Simulation summary

compound	symmetry	system	functional	remark	result
SnGeBi4Te8	P2/m	sheet, 1 layer	DFT (LDA)	-	computed direct band gap 0.920 eV
ScLiHfSe4 (scandium lithium hafnium selenide)	Imma, no. 74	-	LAK	doubtful: it includes the strain energy of another functional's geometry	ΔHf -1.64 eV/atom
β-GaAgO2	-	(1 0 0) slab, 5.5 Å slab	DFT (LDA)	doubtful: it includes the strain energy of another functional's geometry	surface energy per unit area 1.05 J m-2
SrAu2Ga	P63/mmc	Ag substituting for Au, 1 in 16	mBEEF	-	DOS within ~0.4 eV of EF 0.434 states/eV per atom
ScTiIr	Pnma	(001) surface, 7.7 Å film	hybrid DFT (HSE06)	-	DOS within ~0.2 eV of EF 0.631 states/eV per atom
Fr2Tl3I5 (francium thallium iodide)	C2/m, no. 12	(0 1 0) slab, 7.6 Å slab	r2SCAN+D3(BJ)-ATM	-	VBM depth below vacuum 4.90 eV
IrTe6I3	R-3c, no. 167	-	r2SCAN+rVV10	-	lattice parameter a 15.49 Å; c-axis length 10.02 Å
HfNb3WC5 (hafnium niobium tungsten carbide)	R3m, no. 160	vanadium at the hafnium position, 1 out of 4	r2SCAN+D3(BJ)-ATM+SOC	doubtful: it includes the strain energy of another functional's geometry	substitution energy 1.70 eV
SrPdP (strontium palladium phosphide)	P2_13, no. 198	(0 0 1) slab, 9.5 Å slab	BLYP	-	work function Φ 2.88 eV
La2AgSi (lanthanum silver silicide)	-	(010)-cut slab, approximately 9 Å thick, indexed in the unit cell of the ordered structure	vdW-DF3-opt1	-	computed Eg 0.00 eV
PtSnTe (platinum tin telluride)	Pca2_1, no. 29	(1 0 0) slab, 13.0 Å slab	DFT (r2SCAN)	-	surface energy per unit area 0.86 J m-2
CaPd7	Fm-3m	neutral Pd vacancy (next to 2 Ca and 10 Pd), 32-atom cell	DFT (r2SCAN)	-	DOS within ~0.4 eV of EF 1.091 states/eV per atom
Sc2O2ClBr	-	selenium at the bromine position (Se(Br)) in a sheet, 1 out of 4	HSEsol	doubtful	electron affinity χ 6.08 eV
YIr4Ge6 (yttrium iridium germanide)	I-42m, no. 121	-	DFT (PBEsol)	-	DOS within ~0.4 eV of EF 0.320 states/eV per atom
Ca3Zn2Ge4 (calcium zinc germanide)	C2/m, no. 12	(1 1 0) slab, 11.7 Å slab	hybrid DFT (HSE06)	-	DOS within ~0.2 eV of EF 0.223 states/eV per atom
Au-Zn-Ga compound Au6ZnGa	C2/m, no. 12	neutral vacant gold site (Va(Au)) (next to 8 Au, 2 Ga and 2 Zn), 32 atoms per supercell	HSEsol	doubtful	DOS within ~0.4 eV of EF 0.225 states/eV per atom
Fe9PtPdNi	Pm	neutral Fe vacancy (next to 8 Fe, 2 Ni, 1 Pd and 1 Pt), 24-atom cell, from the pure elements	DFT (PBEsol)	-	formation energy 1.80 eV
ZrS2I2	P-1	sheet, 3 layers	MS0	-	VBM depth below vacuum 6.23 eV
Al4CdAs4Se	R3m, no. 160	tellurium at the arsenic position (Te(As)) (site 1 of 4), 1 out of 16	hybrid DFT (HSE06)	-	substitution energy 1.22 eV
Li2TiN2 (lithium titanium nitride)	P-3m1, no. 164	(11-20) slab, 9.1 Å slab	DFT (r2SCAN)	-	surface energy per unit area 1.57 J m-2
InGaS2	P63mc	sheet, 1 layer	vdW-DF-cx	-	mh* (harmonic average over directions) 3.554 m_0
FeGe2	P42/mnm	neutral C interstitial, 24-atom cell, Ge-rich	DFT (PBEsol)	-	formation energy 2.86 eV
InGa2Al5N8 (indium gallium aluminum nitride)	P-4m2, no. 115	neutral gallium-on-aluminum antisite defect (Ga(Al)) (site 2 of 2), 32 atoms per supercell	hybrid DFT (HSE06)	-	computed largest spacing between adjacent energy levels near the Fermi level 3.722 eV; computed gap between the highest occupied and lowest unoccupied levels 3.722 eV
Ag-Cu-Al compound Ag2Cu3Al	P2/m, no. 10	-	MACE-MPA-0 (machine-learned potential)	-	polycrystalline shear modulus in the Voigt-Reuss-Hill approximation 32.57 GPa; VRH-averaged elastic modulus E 88.55 GPa; Poisson's ratio (Voigt–Reuss–Hill average) 0.359; polycrystalline longitudinal sound velocity 4.225 km s⁻¹; transverse wave speed cT in a polycrystalline solid 1.980 km s⁻¹; ΘD (elastic) 272.5 K
Sc6BiSe3 (scandium bismuth selenide)	P2_1/m, no. 11	(1 0 0) slab, 10.0 Å slab	hybrid DFT (HSE06)	doubtful: it includes the strain energy of another functional's geometry	surface energy per unit area 0.89 J m-2
Zr2Ta2AlC3 (zirconium tantalum aluminum carbide)	P3m1, no. 156	neutral tantalum-on-zirconium antisite defect (Ta(Zr)) (site 2 of 4), 48 atoms per supercell	hybrid DFT (HSE06)	-	DOS within ~0.4 eV of EF 0.249 states/eV per atom
Pu-Pd-In compound Pu2Pd2In	P4/mbm, no. 127	(1 0 0) slab, 7.4 Å slab	DFT (r2SCAN)	not the ground state	DOS within ~0.2 eV of EF 0.960 states/eV per atom; near-EF spin polarization 29.73 %; maximum site-projected spin moment 5.507 Bohr magnetons
Ba5Sb3 (barium antimonide)	P6_3/mcm, no. 193	-	MS0	-	DOS within ~0.4 eV of EF 0.383 states/eV per atom
monoclinic NbAlO4	-	iridium at the niobium position (Ir(Nb)), 25% Ir-doped	BEEF-vdW	-	computed gap between the highest occupied and lowest unoccupied levels 0.505 eV
Pb4SnS5 (lead tin sulfide)	C2/m, no. 12	(0 1 0) slab, 4.1 Å slab	r2SCAN+rVV10	-	electron affinity χ 3.06 eV
BaPd4BiP2 (barium palladium bismuth phosphide)	P4/mmm, no. 123	antimony at the bismuth position (Sb(Bi)), 1 out of 4	hybrid DFT (HSE06)	-	DOS within ~0.4 eV of EF 0.459 states/eV per atom
Au2Ag3	Fdd2	(100) surface, 9.7 Å film	DFT (PBEsol)	doubtful	DOS within ~0.2 eV of EF 0.272 states/eV per atom